First-principles data

r2SCAN meta-GGA predicts that Ba2SrTi3O9 (space group Cmm2) has a formation energy per atom of -3.4 eV atom⁻¹. r2SCAN meta-GGA gives AsBaMn₂O₆ (space group No. 107) a formation energy per atom of -2.0 eV atom⁻¹. r2SCAN meta-GGA predicts that Ba₃Nb₄O₁₂ (space group No. 123) has a formation energy per atom of -3.1 eV atom⁻¹. r2SCAN+U+rVV10 predicts that CrF₂ (space group No. 14) has a formation energy per atom of -2.7 eV atom⁻¹. In the lab, CrF2 (monoclinic, P21/c) shows a formation enthalpy of -775.3 kJ/mol (298 K). r2SCAN+U gives Ba₂Fe₂O₅ (space group No. 12) a formation energy per atom of -2.3 eV atom⁻¹. r2SCAN+U+rVV10 predicts that Br₃V (space group No. 167) has a formation energy per atom of -1.0 eV atom⁻¹. As measured, Br3V (BiI3 type, R-3) has a formation enthalpy of -447 kJ/mol. r2SCAN meta-GGA gives NaLiWO4 (space group I212121) a formation energy per atom of -2.4 eV atom⁻¹. r2SCAN meta-GGA predicts that B₄Co₆LuY (space group No. 191) has a formation energy per atom of -0.4 eV atom⁻¹. r2SCAN meta-GGA predicts that Ti3P4 (space group I-43d) has a formation energy per atom of -0.9 eV atom⁻¹. DFT (PBE) predicts that Cs₂HgSe₂ (space group No. 55) has a formation energy per atom of -0.9 eV atom⁻¹. r2SCAN+U gives CoO₃Tc (space group No. 70) a formation energy per atom of -1.5 eV atom⁻¹. HSE06 hybrid DFT predicts that BaMgZnP2 (space group P3m1) has a formation energy per atom of -0.9 eV atom⁻¹.